Calculated properties

## Ta$_2$N [P$\bar{3}$m1, no. 164], randomly distributed Al_Ta substitutional defects, defect-to-lattice-site ratio 12.1:100, corresponding to 18% of the tantalum positions
r²SCAN on PBEsol geometries results
density of states at the Fermi level: 0.32 states/(eV atom)

## W$_5$Si$_3$ with an amorphous structure, melt-and-quench method
LDA on PBEsol geometries results
remark: a learned potential made the glass
N(E$_F$): 0.56 states/(eV atom)
energy above the I4/mcm crystal: 0.293 eV/atom

## amorphous Al5W, melt-quenched
LDA on PBEsol geometries results
remark: a learned potential made the glass
N(E$_F$): 0.40 states/(eV atom)
energy above the P6322 crystal: 0.197 eV/atom

## NiSi [Pnma], free-standing 1.84 nm thick (010) film, 11 atomic layers, with 3.5 F atoms/nm² adsorbed in an ordered layer on the top face
r2SCAN results
DOS at E$_F$ per conductor atom: 0.326 states/(eV atom)